First-principles data

Formula; Symmetry; Case; Theory; Remark; Result; lab value
(TaxTi1−x)2GaC (x = 0.75); P63/mmc; substitutionally disordered alloy; r2SCAN meta-GGA; -; formation energy -0.68 eV per atom; -
Mn2FeGe3; Cmmm; (010) surface, ending in Ge over 2 Mn; r2SCAN meta-GGA; -; work function 4.46 eV; -
V6ZnAl5; Immm; (011) surface, ending in Zn over V; r2SCAN meta-GGA; -; work function 4.15 eV; -
4H-silicon carbide; -; Sc(Si)-Mg(Si) pair; HSE06 hybrid DFT; -; "transition level above valence band (-2/-3) 1.80 eV; transition level below conduction band (-2/-3) 1.34 eV"; -
NiAuBi2(0001) surface; P-3m1; terminated by a half layer of Au, with Bi beneath; r2SCAN meta-GGA; -; work function 4.44 eV; -
Li4WO5; P-1; V(Li), 1f site at (0.5, 0, 0.5); r2SCAN with HSE06 band edges; -; emission width at 300 K (electron capture at charge 0) 0.80 eV; -
Ca5P8; C2/m; V(P), Wyckoff 4i, x = 0.45, y = 0, z = 0.34, growth conditions giving the defect its lowest formation energy; r2SCAN with HSE06 band edges; -; formation energy with Fermi level in mid gap 1.01 eV; -
TlCd(NO2)3; R3; Tb(Cd); r2SCAN with HSE06 band edges; further charges may be stable; "unpaired electrons outside 4f shells (charge +1) 0.00; unpaired electrons outside 4f shells (charge 0) 1"; -
hexagonal cadmium telluride(10-10) surface; -; CdTe-terminated, with CdTe beneath, from the bulk band edges; r2SCAN+rVV10; -; electron affinity 4.32 eV; CdTe (F-43m): electron affinity = 4.5 eV (300 K)
SrCaYRuO6(011) surface; Pc; terminated by a half layer of Y, with O beneath, from the bulk band edges; r2SCAN meta-GGA; -; ionization energy 2.95 eV; -
MgCuP; Pnma; Al(Mg), growth conditions most conducive to defect formation; r2SCAN with HSE06 band edges; further charges may be stable; "formation energy with Fermi level at valence band top (charge +1) 1.06 eV; formation energy with Fermi level at valence band top (charge 0) 1.55 eV"; -
Pr2Ni2Sn(101) surface; Immm; terminated by a half layer of Sn, with Pr beneath; r2SCAN meta-GGA; -; surface energy 1.25 J/m²; -
AlPO4 (aluminum phosphate); P6222; neutral V(O), oxygen-rich environment; r2SCAN meta-GGA; -; formation energy 5.27 eV; -
HfO2; Pca21; Ti on Hf's site next to a vacancy of Hf; PBE0; "Ti_Hf–v_Hf(+2) can rearrange into a lower defect; the host may rearrange around Ti_Hf–v_Hf(+2); the host may rearrange around Ti_Hf–v_Hf(0); Ti_Hf–v_Hf can rearrange into a lower defect"; transition level above valence band (+2/0) 0.90 eV; -
AgCu2AsS4; I-42m; V(S), growth conditions most conducive to defect formation; r2SCAN with HSE06 band edges; further charges may be stable; formation energy with Fermi level at valence band top (charge 0) 0.76 eV; -
rhombohedral BaTiO3; R3m; interstitial O, in the growth that favours it most; r2SCAN with HSE06 band edges; further charges may be stable; "formation energy with Fermi level at valence band top (charge +1) 2.06 eV; formation energy with Fermi level at valence band top (charge 0) 3.02 eV; formation energy with Fermi level at valence band top (charge -1) 6.47 eV; formation energy with Fermi level at valence band top (charge -2) 8.55 eV"; -
FeB (iron monoboride); Cmcm; (010) surface, Fe-terminated, with B beneath; r2SCAN meta-GGA; -; outer atoms move out from slab middle (Fe) -0.13 Å; -
Sr2NF (strontium nitride fluoride); Fd-3m; Sr(i); HSE06 hybrid DFT; further charges may be stable; "transition level above valence band (+2/+1) 1.76 eV; transition level below conduction band (+2/+1) 0.69 eV"; -
VFe4AlSi2; R-3m; (10-11) surface, ending in Al over Fe; r2SCAN meta-GGA; -; work function 3.94 eV; -
AlPS4 (aluminum thiophosphate); P-42c; -; r2SCAN+rVV10 with HSE06 band edges; -; p type limit above valence band -0.14 eV; -
Y2MnSe4(110) surface; Fd-3m; terminated by a half layer of YSe2, with YMnSe2 beneath, from the bulk band edges; HSE06 hybrid DFT; -; electron affinity 4.66 eV; -
double perovskite Sr2ZnMoO6; I4/m; Mn(Zn); r2SCAN with HSE06 band edges; -; "transition level above valence band (+5/+4) 0.70 eV; transition level below conduction band (+5/+4) 2.95 eV; transition level above valence band (+4/+3) 0.86 eV; transition level below conduction band (+4/+3) 2.78 eV; transition level above valence band (+3/+2) 1.02 eV; transition level below conduction band (+3/+2) 2.63 eV"; -
alpha-alumina; -; Si(Al)-C(Al) pair; HSE06 hybrid DFT; "C_Al–Si_Al(-2) has rearranged away from the named sites; the host may rearrange around C_Al–Si_Al(-2); the host may rearrange around C_Al(-3)"; binding energy (positive if they attract) (C_Al(-3) + Si_Al(+1) → C_Al–Si_Al(-2)) 1.92 eV; -
orthorhombic distrontium silicide; -; Y(Sr), 4c lattice site at (0.15, 0.25, 0.58) in reduced coordinates; r2SCAN with HSE06 band edges; further charges may be stable; "transition level above valence band (+1/0) 0.81 eV; transition level below conduction band (+1/0) 0.01 eV"; -
MoxSn1−xS2 (x = 0.872); R3m; substitutionally disordered alloy; r2SCAN+rVV10; -; "mixing energy 89.6 meV/atom; interaction parameter 2.404 eV per shared site; density 4.83 g/cm³; volume above Vegard's law 0.6 %"; -
Ag2GaAlTe4(110) surface; I-4; Te-terminated, with AgAl beneath, from the bulk band edges; HSE06 hybrid DFT; -; electron affinity 3.90 eV; -
Ag2CdGeS4; Pna21; (100) surface, ending in AgCdS2 over GeS, from the bulk band edges; HSE06 hybrid DFT; -; ionization energy 6.54 eV; -
cubic titanium carbide; -; dilute limit of W doping; r2SCAN meta-GGA; it replaces Ti; "heat of solution at saturation -0.31 eV; change of volume -0.3 Å³ per solute atom"; -
FeNi4; I4/m; (101) surface, ending in Fe over Ni and, on the other side, ending in Ni over Ni, Ni and Ni; r2SCAN meta-GGA; -; "mean surface energy 2.59 J/m²; mean tensile surface stress averaged over directions 1.9 N/m"; -
sinoite (disilicon dinitride oxide); -; Si(i), growth conditions most conducive to defect formation; r2SCAN with HSE06 band edges; -; formation energy with Fermi level in mid gap 5.45 eV; -
L12 Pd3Sn(100) surface; Pm-3m; PdSn-terminated, with 2 Pd beneath and, on the other side, terminated by 2 Pd, with PdSn beneath; r2SCAN meta-GGA; -; "mean surface energy 1.63 J/m²; mean tensile surface stress averaged over directions 1.3 N/m"; -
AuSn2; Pbca; dilute limit of La doping; r2SCAN meta-GGA; "it replaces Sn; with a chemical potential of 0.0 eV for the replaced atom"; heat of solution from its element -1.52 eV; -